{"formula": "Cu4SnSiTe6", "sg": "P1, no. 1", "xc": "r²SCAN+rVV10", "crystal density [g cm⁻³]": 6.00, "E_compound − E_competing phases [meV/atom]": 28, "cohesive energy E_c [eV per atom]": 3.43}
{"formula": "CuNbSe2", "sg": "Pnnm", "xc": "r²SCAN+rVV10", "crystal density [g cm⁻³]": 7.04, "E_compound − E_competing phases [meV/atom]": 46, "cohesive energy E_c [eV per atom]": 4.78}
{"formula": "NaBTeO5", "sg": "C2/c, no. 15", "xc": "DFT (r2SCAN)", "crystal density [g cm⁻³]": 4.93, "E_compound − E_competing phases [meV/atom]": 59, "cohesive energy E_c [eV per atom]": 4.66}
{"formula": "B6P", "sg": "R-3m, no. 166", "experimental value": "density = 2.597 g/cm³ (boron carbide type, 300 K, X-ray)", "xc": "DFT (r2SCAN)", "crystal density [g cm⁻³]": 2.61, "E_compound − E_competing phases [meV/atom]": -188}
{"formula": "LiAl5Te8", "sg": "C2, no. 5", "xc": "r²SCAN+rVV10", "crystal density [g cm⁻³]": 4.46, "E_compound − E_competing phases [meV/atom]": 4, "cohesive energy E_c [eV per atom]": 3.49}
{"formula": "BN", "sg": "R3m, no. 160", "experimental value": "BN (cubic (cBN), F-43m): density = 3.43 g/cm³ (293 K); BN (phase not stated): cohesive energy = 1286.9 kJ/mol (atomization enthalpy at 298 K)", "xc": "DFT (r2SCAN)", "crystal density [g cm⁻³]": 3.50, "E_compound − E_competing phases [meV/atom]": 74, "cohesive energy E_c [eV per atom]": 6.80}
{"formula": "Lu3NbO7", "sg": "Cm, no. 8", "xc": "DFT (r2SCAN)", "crystal density [g cm⁻³]": 8.86, "E_compound − E_competing phases [meV/atom]": 28, "cohesive energy E_c [eV per atom]": 7.17}
{"formula": "Zn4Sb2Te3", "sg": "P-4m2, no. 115", "xc": "r²SCAN+rVV10", "crystal density [g cm⁻³]": 5.50, "E_compound − E_competing phases [meV/atom]": 45, "cohesive energy E_c [eV per atom]": 2.53}
{"formula": "TiMoN2", "sg": "P-6m2, no. 187", "xc": "DFT (r2SCAN)", "crystal density [g cm⁻³]": 7.26, "cohesive energy E_c [eV per atom]": 6.14, "electronic DOS g(E_F) [per eV per atom]": 0.257}
{"formula": "LiF", "sg": "P63/mmc, no. 194", "experimental value": "LiF (Fm-3m): density = 2.639 g/cm³ (298 K, given as specific gravity); LiF (NaCl structure, Fm-3m): cohesive energy = 4.26 eV per atom", "xc": "DFT (r2SCAN)", "crystal density [g cm⁻³]": 2.70, "E_compound − E_competing phases [meV/atom]": 23, "cohesive energy E_c [eV per atom]": 4.38}
{"formula": "BaCuGeO", "sg": "P4/nmm, no. 129", "xc": "r²SCAN+rVV10", "crystal density [g cm⁻³]": 5.57, "E_compound − E_competing phases [meV/atom]": 427, "cohesive energy E_c [eV per atom]": 4.35, "electronic DOS g(E_F) [per eV per atom]": 0.66}
{"formula": "BiScO3", "sg": "R3c, no. 161", "xc": "DFT (r2SCAN)", "crystal density [g cm⁻³]": 7.27, "cohesive energy E_c [eV per atom]": 5.51}